{"compound": "chromium(II) fluoride (CrF2)", "space_group": "#14", "system": "+2.25% uniaxial strain along [100]", "method": "PBEsol", "magnetic moment per atom [μ_B/atom]": 1.3}
{"compound": "RbFe2Bi2", "space_group": "I4/mmm", "system": "spins alternating (110) planes", "method": "PBEsol", "magnetic moment per atom [μ_B/atom]": 0.0}
{"compound": "VNbS4", "space_group": "P-6m2", "method": "PBE", "magnetic moment per atom [μ_B/atom]": 0.2}
{"compound": "V2TaMoO8", "space_group": "#65", "method": "PBE", "magnetic moment per atom [μ_B/atom]": 0.4}